First-principles data

AgAuAl2O4 (P-6m2), neutral silver vacancy, 32-atom cell by r²SCAN -> mean radial displacement of the defect's first coordination shell (positive outward) 0.065 angstrom, maximum atomic displacement in the host lattice 0.065 angstrom
AgBiF4 (P4/mmm) by r²SCAN -> average volume per atom 15.2 Å³ per atom
Li3Tl12SF14 (P1) by HSE06 -> computed largest gap near E_F 1.798 eV, computed energy gap between occupied and unoccupied states 0.114 eV, maximum site-projected spin moment 0.391 μB
calcium titanate-type magnesium aluminate, substitutional germanium impurity at the magnesium site, 1 in 6 by HISS -> computed largest gap near E_F 5.678 eV, computed energy gap between occupied and unoccupied states 5.678 eV
L12 trinickel silicide, substitutional sodium impurity at the silicon site, 1 in 8 by GGA-PBEsol -> electronic DOS in a window of about ±0.4 eV centered on the Fermi energy 0.832 states/eV per atom, degree of spin polarisation around E_F -3.18 %, maximum site-projected spin moment 0.033 μB
Ti3GaC (Cmmm), neutral gallium self-interstitial, 30-atom cell by r²SCAN+D3(BJ)-ATM (remark: doubtful: the average over energy may be far from the value at the Fermi level itself, and can even change the other way) -> electronic DOS in a window of about ±0.4 eV centered on the Fermi energy 0.599 states/eV per atom
HfZrN(11-20) surface (P3m1), 11.3 Å film by r²SCAN+SOC -> electronic DOS in a window of about ±0.2 eV centered on the Fermi energy 0.646 states/eV per atom
Ba2Au6AgZn(010) surface (C2/m), 6.9 Å film by HSE12s (remark: doubtful: it includes the strain energy of another functional's geometry) -> surface formation energy 0.53 J m-2
Sc4AgCu (P4/mmm) by r²SCAN+D3(BJ) -> electronic DOS in a window of about ±0.2 eV centered on the Fermi energy 0.840 states/eV per atom, degree of spin polarisation around E_F 19.82 %, maximum site-projected spin moment 0.530 μB
ordered Hf0.75Zr0.25S1.25Se0.75 (P3m1), substitutional lutetium impurity at the hafnium site (site 2 of 3), 1 in 9 by SevenNet-0+D3(BJ) (machine-learned potential) -> substitution energy E_sub -0.04 eV
HfZrBi(110) surface (I4mm), 10.6 Å film by optB86b-vdW -> computed VBM–CBM gap 0.00 eV
Bi4Sb2SeTe8 (Cm), 2D sheet, 1 layer by LDA (remark: doubtful) -> ionization potential (IP) 5.31 eV